Calculated properties

compound & symmetry & case & theory & remark & result \\
\hline
silicon(IV) selenide (SiSe2) & P6_322, No. 182 & - & HSE06 hybrid DFT & - & lowest Γ-point phonon frequency excluding acoustic modes (imaginary reported as negative) -139.4 cm-1 \\
orthorhombic cesium lead tribromide & - & uniaxially strained by -1.6% along [010] & GGA-PBEsol & - & lowest Γ-point phonon frequency excluding acoustic modes (imaginary reported as negative) 18.64 cm-1; ε∞ (isotropic average) 4.096; directionally averaged long-wavelength refractive index 2.024 \\
SrPtZn2Si & I4mm & - & GGA-PBEsol & - & lowest Γ-point phonon frequency excluding acoustic modes (imaginary reported as negative) 80.99 cm-1; ab-plane electron-phonon resistivity at 300 K 21.07 μΩ·cm; phonon-limited resistivity along the c axis at 300 K 12.31 μΩ·cm; total EPC strength λ 0.357; electron MFP at 300 K 10.55 nm \\
NaAgAlF6 & C2 & - & GGA-PBEsol & - & lowest Γ-point phonon frequency excluding acoustic modes (imaginary reported as negative) 57.36 cm-1 \\
ZrTiSi2 & Pmc2_1, No. 26 & - & GGA-PBEsol & - & lowest Γ-point phonon frequency excluding acoustic modes (imaginary reported as negative) 144.5 cm-1; total EPC strength λ 0.134; electron MFP at 300 K 14.53 nm \\
Na2MoBr6 & R-3, No. 148 & - & r²SCAN+rVV10 & - & lowest Γ-point phonon frequency excluding acoustic modes (imaginary reported as negative) 31.36 cm-1 \\
B20 RuGe & P2_13, No. 198 & uniaxially strained by -3% along [001] & PET-OMat-S (machine-learned potential) & - & lowest Γ-point phonon frequency excluding acoustic modes (imaginary reported as negative) 97.83 cm-1 \\
Sr4SbAs & P4/mmm & - & HSE12 & - & lowest Γ-point phonon frequency excluding acoustic modes (imaginary reported as negative) 57.86 cm-1 \\
Ge2SnS2Te & P3m1, No. 156 & - & GGA-PBEsol & doubtful: it relaxed to a cell whose proportions differ from the given one's by over 8% & lowest Γ-point phonon frequency excluding acoustic modes (imaginary reported as negative) 45.30 cm-1 \\
rubidium hexafluoroiridate(V) (RbIrF6) & R-3m, No. 166 & - & r2SCAN meta-GGA & doubtful & lowest Γ-point phonon frequency excluding acoustic modes (imaginary reported as negative) -174.3 cm-1 \\
SrCaNi2Zn & Imm2 & on the lattice of SrCaPd2Zn & PET-OMat-S (machine-learned potential) & - & lowest Γ-point phonon frequency excluding acoustic modes (imaginary reported as negative) 83.50 cm-1 \\
NiAl4Pb & P4/mmm & - & r2SCAN meta-GGA & - & lowest Γ-point phonon frequency excluding acoustic modes (imaginary reported as negative) 81.96 cm-1 \\
HfTiRu2 & Fm-3m & - & r2SCAN meta-GGA & - & lowest Γ-point phonon frequency excluding acoustic modes (imaginary reported as negative) 178.9 cm-1 \\
Mg4Ta2O9 & P63/m & - & r²SCAN+D3(BJ)-ATM & - & lowest Γ-point phonon frequency excluding acoustic modes (imaginary reported as negative) -151.2 cm-1; ε∞ (isotropic average) 3.503; directionally averaged long-wavelength refractive index 1.872; linear birefringence (e-ray index minus o-ray index) -0.117 \\
Li6As2O6SeS & R3, No. 146 & - & GGA-PBEsol & - & lowest Γ-point phonon frequency excluding acoustic modes (imaginary reported as negative) 68.40 cm-1 \\
NiPt & R-3m & +1.5% biaxial strain in the (10-10) plane & r2SCAN meta-GGA & - & lowest Γ-point phonon frequency excluding acoustic modes (imaginary reported as negative) 123.7 cm-1 \\
Ba2SnPbO6 & C2/m, No. 12 & - & HSE06 hybrid DFT & - & lowest Γ-point phonon frequency excluding acoustic modes (imaginary reported as negative) 36.77 cm-1 \\
SrPdF6 & Fm-3m, No. 225 & - & PET-MAD-S 1.6 (machine-learned potential) & - & lowest Γ-point phonon frequency excluding acoustic modes (imaginary reported as negative) -95.55 cm-1 \\
In3Ga2P3Sb2 & R3m, No. 160 & uniaxially strained by +2% along [1-100] & PET-OMat-S+D3(BJ) (machine-learned potential) & - & lowest Γ-point phonon frequency excluding acoustic modes (imaginary reported as negative) 20.74 cm-1 \\
V2Ir3 & Immm, No. 71 & under 12 GPa & HSE06 hybrid DFT & - & lowest Γ-point phonon frequency excluding acoustic modes (imaginary reported as negative) 93.83 cm-1 \\
HfSi & Cmcm & - & r2SCAN meta-GGA & - & lowest Γ-point phonon frequency excluding acoustic modes (imaginary reported as negative) 117.9 cm-1 \\
Ag2CuSbTe4 & I-42m, No. 121 & uniaxially strained by -1% along [100] & r2SCAN meta-GGA & - & lowest Γ-point phonon frequency excluding acoustic modes (imaginary reported as negative) 36.56 cm-1 \\
CaAg2Sn & P4/mmm, No. 123 & - & HSE06 hybrid DFT & - & lowest Γ-point phonon frequency excluding acoustic modes (imaginary reported as negative) 47.63 cm-1 \\
Bi2GeO5 & Cmc2_1, No. 36 & ε_biax = +2% in the (001) plane & r2SCAN meta-GGA & - & lowest Γ-point phonon frequency excluding acoustic modes (imaginary reported as negative) 43.01 cm-1; ε∞ (isotropic average) 4.764; directionally averaged long-wavelength refractive index 2.183 \\
Li2PbBr4 & C2/m, No. 12 & - & GGA-PBEsol & - & lowest Γ-point phonon frequency excluding acoustic modes (imaginary reported as negative) 21.69 cm-1; ε∞ (isotropic average) 3.895; directionally averaged long-wavelength refractive index 1.974 \\
BaSiF6 & R-3m & +1% uniaxial strain along [0001] & r2SCAN meta-GGA & - & lowest Γ-point phonon frequency excluding acoustic modes (imaginary reported as negative) -27.08 cm-1 \\
Zn4BiTeSBr & I-4m2, No. 119 & - & MACE-MPA-0 (machine-learned potential) & - & lowest Γ-point phonon frequency excluding acoustic modes (imaginary reported as negative) -63.38 cm-1 \\
MgHfF6 & C2/m, No. 12 & keeping the MgTiF6 lattice & r2SCAN meta-GGA & - & lowest Γ-point phonon frequency excluding acoustic modes (imaginary reported as negative) -74.20 cm-1; ε∞ (isotropic average) 2.062; directionally averaged long-wavelength refractive index 1.436 \\
FePdPt2 & P4/mmm, No. 123 & uniaxially strained by +1.5% along [110] & r2SCAN meta-GGA & - & lowest Γ-point phonon frequency excluding acoustic modes (imaginary reported as negative) 105.2 cm-1 \\
Cd2InPN4 & Pmn2_1, No. 31 & - & GGA-PBEsol & - & lowest Γ-point phonon frequency excluding acoustic modes (imaginary reported as negative) 71.77 cm-1 \\
SrZrAs2O8 & C2/m, No. 12 & under 4 GPa & GGA-PBEsol & - & lowest Γ-point phonon frequency excluding acoustic modes (imaginary reported as negative) -66.22 cm-1; ε∞ (isotropic average) 3.520; directionally averaged long-wavelength refractive index 1.876 \\
TaNbAg & P4/nmm, No. 129 & - & PET-MAD-S 1.6 (machine-learned potential) & - & lowest Γ-point phonon frequency excluding acoustic modes (imaginary reported as negative) 66.07 cm-1 \\